With transition-state theory on optB88-vdW//r2SCAN+rVV10, we obtain for the reaction [C3H4F3S]* + Ru(EtCp)2 → EtCp* + [C3H4F3S]Ru(EtCp) (Ru(EtCp)2 = bis(ethylcyclopentadienyl)ruthenium) at a full inhibitor layer of CF3C2H4SH (bound by CF3C2H4SH → C3H4SF3* + ½ H2; 5.6 per nm²) on bare TiN(100) surface (1.78 nm² cell, gas at 10 Pa) (remark: not checked against measurements; from a constrained structure, not a true saddle; with estimated vibrations) a log10 of the forward rate constant from the adsorbed state (s⁻¹) at 250 °C of -107.1.

Calculations on the reaction SiH3(NSi2H6) → SiH3* + NSi2H6* at a full inhibitor layer of butanethiol (bound by BuSH → C4H9S* + ½ H2; 6.1 per nm²) on pristine Cu(111) (1.48 nm² cell, gas at 10 Pa) with transition-state theory on rev-vdW-DF2//r2SCAN+rVV10 (remark: not checked against measurements; an inhibitor lifts off the surface, over an unknown barrier; from a constrained structure, not a true saddle; includes a rearrangement of the surface; the inhibitors move aside, over an unknown barrier; with estimated vibrations) yield a log10 of the forward rate constant from the adsorbed state (s⁻¹) at 250 °C of -24.1.

Calculations on the reaction SiH2(NEt2)2 → SiH2(NEt2)* + NEt2* (SiH2(NEt2)2 = bis(diethylamino)silane) at a full inhibitor layer of aniline (bound by aniline → C6H6N* + ½ H2; 2.7 per nm²) on pristine W(110) (1.48 nm² cell, gas at 10 Pa) with transition-state theory on rev-vdW-DF2//r2SCAN+rVV10 (remark: not checked against measurements; the inhibitors move aside, over an unknown barrier; with estimated vibrations) yield a log10 of the forward rate constant from the adsorbed state (s⁻¹) at 250 °C of -11.2.

With transition-state theory on optB88-vdW//r2SCAN+rVV10, we obtain for the reaction Si(nPr)Cl3 → Si(nPr)Cl2* + Cl* (Si(nPr)Cl3 = trichloro(propyl)silane) on amorphous HfO2 with 6.7 OH per nm² (1.19 nm² cell, gas at 10 Pa) (remark: r2SCAN+rVV10 missed its lab check on sticking probabilities; a lower path may exist; includes a rearrangement of the surface; one patch of a glass that a learned potential made; other bonds change too; with estimated vibrations) a log10 of the forward rate constant from the adsorbed state (s⁻¹) at 250 °C of 8.9.

Calculations on the reaction O-[C3H9Si]* + Ir(MeCp)(chd) → O-Ir(chd)* + [C3H9Si]MeCp (Ir(MeCp)(chd) = (1,3-cyclohexadiene)(methylcyclopentadienyl)iridium) at a full inhibitor layer of (dimethylamino)trimethylsilane (bound by SiMe3(NMe2) + H* → SiC3H9* + C2H7N; 0.7 per nm²) on amorphous SiO2 with a methylated surface, used as a model of SiOCH, having 2.8 Si-CH3 and 1.4 OH per square nanometer (1.45 nm² cell, gas at 10 Pa) with transition-state theory on rev-vdW-DF2//r2SCAN+rVV10 (remark: not checked against measurements; a higher saddle may lie on the way; one patch of a glass that a learned potential made; the slab may have a lower form; with estimated vibrations) yield a log10 of the forward rate constant from the adsorbed state (s⁻¹) at 250 °C of -18.2.

Calculations on the reaction [C8H20NSi]* + HfCp(NMe2)3 → NMe2* + [C8H20NSi]Hf(C5H5)(NMe2)2* (HfCp(NMe2)3 = (cyclopentadienyl)tris(dimethylamido)hafnium) at a full inhibitor layer of butyl(dimethylamino)dimethylsilane (bound by SiMe2(nBu)(NMe2) → SiC8H20N* + ½ H2; 1.9 per nm²) on pristine Ru(0001) (1.57 nm² cell, gas at 10 Pa) with transition-state theory on rev-vdW-DF2//r2SCAN+rVV10 (remark: not checked against measurements; from a constrained structure, not a true saddle; with estimated vibrations) yield a log10 of the forward rate constant from the adsorbed state (s⁻¹) at 250 °C of -19.3.

With transition-state theory on rev-vdW-DF2//r2SCAN+rVV10, we obtain for the reaction O-H* + Mo(NtBu)2(NMe2)2 → O-Mo(NtBu)2(NMe2)* + HNMe2 (Mo(NtBu)2(NMe2)2 = bis(tert-butylimido)bis(dimethylamido)molybdenum) at a full inhibitor layer of ethanol (bound by EtOH + OH* → C2H5O* + H2O; 5.4 per nm²), less one molecule per cell, on a-Al2O3 (7.2 OH/nm²) (1.11 nm² cell, gas at 10 Pa) (remark: not checked against measurements; crowded by its periodic images; from a constrained structure, not a true saddle; one patch of a glass that a learned potential made; the slab has a lower form; the top may be a constrained point on the way into the layer; with estimated vibrations) a log10 of the forward rate constant from the adsorbed state (s⁻¹) at 250 °C of -11.8.

With transition-state theory on optB88-vdW//r2SCAN+rVV10, we obtain for the reaction MoO2Cl2 → MoO2Cl* + Cl* at a full inhibitor layer of pinacolborane (bound by HBpin → BC6H12O2* + ½ H2; 2.6 per nm²) on pristine Mo(110) (1.54 nm² cell, gas at 10 Pa) (remark: not checked against measurements; from a constrained structure, not a true saddle; its electronic state is in doubt; the adsorbed precursor is ionized, so this holds only at about one per cell; the top may be a constrained point on the way into the layer; with estimated vibrations) a log10 of the forward rate constant from the adsorbed state (s⁻¹) at 400 °C of 0.9.

Calculations on the reaction Ru(tmm)(CO)3 → Ru(tmm)(CO)2* + CO (Ru(tmm)(CO)3 = tricarbonyl(trimethylenemethane)ruthenium) at a full inhibitor layer of pinacolborane (bound by HBpin + H* → BC6H12O2* + H2; 1.7 per nm²) on amorphous Si3N4 with 4.3 NH2 and 4.3 NH per nm² (1.16 nm² cell, gas at 10 Pa) with transition-state theory on HSE06-D3(BJ)//r2SCAN+rVV10 (remark: not checked against measurements; from a constrained structure, not a true saddle; its edge-sharing tetrahedra may be unusually reactive; one patch of a glass that a learned potential made; the constraint may raise the top; the slab has a lower form; with estimated vibrations) yield a log10 of the forward rate constant from the adsorbed state (s⁻¹) at 250 °C of -14.2.